| compound | space group | functional | net magnetic moment μ [μ_B/atom] |
|---|---|---|---|
| SrCu2O4 | Fmmm | r²SCAN+U | 0.00 |
| InSbOS2 | Pnma | r²SCAN+rVV10 | 0.00 |